{"formula": "a-InGaZnO₄ obtained at a quenching rate of 270 K ps⁻¹", "case": "O atom (bonded to 1 In, 1 Ga and 1 Zn; 2.76 Å from the defect) at interstitial H (charge -1; as a hydroxyl; nearest metals Zn at 2.4 Å, Zn at 2.4 Å, In at 2.5 Å, Ga at 2.6 Å and In at 2.6 Å)", "xc": "r²SCAN", "remark": "not checked against measurements; a learned potential made the glass; metals trap two of the electrons, and in HSE06 such forms are almost never as stable as charge +1; without the cell's charged background, about 0.2 eV higher per unit of positive charge; with the core hole its sign may differ", "initial-state O 1s binding-energy shift (relative to its element's mean in the defect-free film) [eV]": -0.55, "initial-state O 1s binding-energy shift (relative to the same atom without the defect) [eV]": -0.24}
{"formula": "gas-phase reaction Rh(iPr-amd)(C2H4)2 + H2 → RhH(C2H4)2 + HiPr-amd", "case": "iPr-amd: N,N'-diisopropylacetamidinato", "xc": "PBE0-D3(BJ)", "remark": "not checked against measurements", "reaction enthalpy at 298 K [kJ/mol]": 74.5, "reaction entropy at 298 K and 1 bar [J/(mol K)]": 98}
{"formula": "MoB", "sg": "I41/amd", "case": "r2SCAN structure", "xc": "r2SCAN + spin-orbit coupling + Boltzmann transport with a constant mean free path", "remark": "the same calculation in r2SCAN missed its lab check", "apparent carrier density from the size of the mean Hall coefficient at 295 K [×10²² cm⁻³]": 5.16, "Hall mobility at 295 K per nm of mean free path [cm²/(V s)]": 1.15}
{"formula": "gaseous GaH2Br⁻", "case": "doublet, anion of: bromodihydridogallium", "xc": "ωB97X-D3(BJ)", "Hirshfeld charge on the Ga atom [e]": -0.13, "Hirshfeld charge on each H atom [e]": -0.21, "Hirshfeld charge on the Br atom [e]": -0.46, "Hirshfeld spin population on the Ga atom": 0.78, "Hirshfeld spin population on each H atom": 0.07, "Hirshfeld spin population on the Br atom": 0.08}